DFT results

monoclinic Na2NiTiO4 (P2/m), +0.75% biaxial strain in the (100) plane by PBE => longest Ti bond length in the first coordination shell 2.037 angstrom, lattice strain Δd/d_0 of the (100) planes -0.546 %
orthorhombic TiV2NbO8 (Cmmm), +2.4% biaxial strain in the (100) plane by r2SCAN => longest Ti bond length in the first coordination shell 1.992 angstrom, lattice strain Δd/d_0 of the (100) planes -0.778 %
orthorhombic TiTaC (Imma) by PBEsol => longest Ti bond length in the first coordination shell 2.130 angstrom
Pb3ZrTi2O9 (Pmm2), -1% biaxial strain in the (001) plane by r2SCAN => longest Ti bond length in the first coordination shell 2.013 angstrom, lattice strain Δd/d_0 of the (001) planes 2.185 %